Calculated properties

* Dy2NpN4 (Pbam): DFT (r2SCAN) (remark: 4f levels left out) E_hull 0.0 meV/atom, crystal density 10.53 g cm⁻³, total mag. moment w/o 4f contribution 0.00 μB per formula unit
* Bi₄Y₅As (I4/mmm, no. 139): r2SCAN+rVV10 DOS(EF) 0.11 per eV per atom
* TiFeLi₂O₄ (Cc, no. 9): r2SCAN+U hole eff. mass (14° from bc-plane normal) 17 mₑ, hole effective mass at 14° from the c axis 38 mₑ, mh* (∥ b) 48 mₑ
* La2MgVO6 (P21/c): r2SCAN+U zz component of the La electric-field-gradient tensor in its principal axis system -9.51 ×10²¹ V/m², La-site field-gradient asymmetry parameter 0.72, magnitude of the La quadrupole coupling constant 47.4 MHz, position of the highest-frequency peak in the lanthanum NQR spectrum 9.59 MHz, zz component of the Mg electric-field-gradient tensor in its principal axis system 0.32 ×10²¹ V/m², Mg-site field-gradient asymmetry parameter 0.58
* Ba2EuNpO6 (P-1), 237Np Mössbauer spectrum: DFT (r2SCAN) site-averaged isomer shift δIS (rel. to NpAl₂) -49 mm/s
* Ni₆MnGe (P4/mmm, no. 123): DFT (r2SCAN) (remark: metallic, and in good metals electrons carry most of the heat) B/G ratio 2.15, longitudinal speed of sound 5.97 km/s, transverse elastic wave velocity vt 3.20 km/s, average sound velocity 3.57 km/s, Debye temperature TD 476 K, theoretical minimum κL 1.4 W m-1 K-1
* GaIn₅Zr₆ (Immm, no. 71): DFT (r2SCAN) plasma energy 4.23 eV, square root of the mean-square Fermi velocity 5.31 ×10⁵ m/s, interconnect figure of merit ρλ 15.3 ×10⁻¹⁶ Ω m², min. plasma freq. 3.48 eV, maximum plasma frequency 4.59 eV, ρ0λ along the best axis 12.8 ×10⁻¹⁶ Ω m²
* Sn₂Cu₂Ca₃P₄ (P-3m1, no. 164): r2SCAN+rVV10 mean Bader charge on calcium atoms 1.43 e, mean Bader charge on copper atoms -0.09 e, mean Bader charge on tin atoms 0.65 e, mean Bader charge on phosphorus atoms -1.35 e